DFT results

Rh3Ga2Sn intermetallic [No. 123] by r2SCAN -> formation energy -0.57 eV per atom
CsNbN2 (cesium niobium nitride) [No. 122] by HSE06 -> computed smallest valence-to-conduction band separation at the same k-point 2.73 eV, bandgap calculated with spin–orbit coupling (SOC) 2.66 eV, D_calc 5.00 g/cc, energy above the convex hull of competing phases -165 meV per atom
KY2Bi20Cu12O24Se10 [Pmm2] by r2SCAN+rVV10 (remark: the magnetic order is undecided) -> maximum local moment m_max 0.18 μ_B, spontaneous magnetization 0.01 T, absolute value of the spin polarization at EF 34 %, lowest energy among non-FM spin configurations, referenced to FM 0.0 meV per magnetic atom
As2Se2V5 [No. 12] by r2SCAN -> D_calc 6.25 g/cc, energy above the convex hull of competing phases 116 meV per atom, cohesive energy (E_coh) 4.48 eV per atom, DOS at EF 0.51 per eV per atom
trirutile-type Al2O6Te, Cu_i by r2SCAN, against HSE06's band edges -> donor depth below Ec 0.57 eV, acceptor level position above Ev 3.66 eV, deepest defect level measured from the nearest band edge 2.03 eV
GeSc2Se4 [No. 227], NSP calculation by r2SCAN+rVV10 -> volume per atom 25.5 Å^3/atom
BeSiP2 [Pna21], interstitial H by r2SCAN, against HSE06's band edges -> donor depth below Ec 0.82 eV, acceptor level position above Ev 1.07 eV, deepest defect level measured from the nearest band edge 0.82 eV, formation energy of interstitial H⁺ with the Fermi level at the valence band maximum 1.07 eV
Mo2O3 [Pbca] by r2SCAN+U -> rigidity modulus 64 GPa, elastic modulus 173 GPa
Sc2HfTaRu4 intermetallic [No. 166] by r2SCAN -> rigidity modulus 102 GPa, elastic modulus 261 GPa
Al3Ge2LiNa6O12 [No. 1] by r2SCAN -> EST (hole) 1.23 eV, hole polaron level depth (ε_pol − E_VBM) 2.59 eV
Cs3Sc8Th3Se16 (cesium scandium thorium selenide) [No. 156] by PBEsol -> computed VBM–CBM gap 0.00 eV
Hg4BeSe5 [I-4], (210) surface by r2SCAN -> surface energy σ 0.23 J/m²
BF7Sn2 [No. 62] by r2SCAN+rVV10 -> formation energy -2.73 eV per atom
CLaMo2Si2 [No. 123] by r2SCAN -> net spin moment 0.00 μB/atom
In13K15MgO32Sc2Sn [No. 8] by r2SCAN -> volume per atom 14.4 Å^3/atom
ClGdHf3O23Ti8 [No. 1] by r2SCAN -> volume per atom 11.9 Å^3/atom
B2MgSi (110) [No. 131] by r2SCAN -> surface energy σ 1.37 J/m²
CsSr2Au3 [Cmcm] by r2SCAN -> D_calc 7.62 g/cc, energy above the convex hull of competing phases 20 meV per atom, cohesive energy (E_coh) 3.07 eV per atom, DOS at EF 0.41 per eV per atom
Ba7Ta6O21 (barium tantalum oxide) [No. 12] by r2SCAN -> rigidity modulus 51 GPa, elastic modulus 135 GPa
NbRh [P4/mmm] by r2SCAN -> B0 237 GPa
AgAsLi2Sr2Te2 (0001) [No. 194] by r2SCAN+rVV10 -> valence band maximum below the vacuum level 3.43 eV
Bi2Ge3Se6 [P21/m] by r2SCAN+D4 -> D_calc 6.35 g/cc, energy above the convex hull of competing phases 49 meV per atom
C6CsNb12O6 (0001) [No. 162] by r2SCAN -> workfunction 1.36 eV
F2Ge3Se5 [No. 82] by HSE06+D3 -> net spin moment 0.00 μB/atom